Ni5AuCu4Bi2 (Cm)
functional: GGA-PBEsol
mean bond length between the Au site and its 14 nearest neighbours: 2.741 Å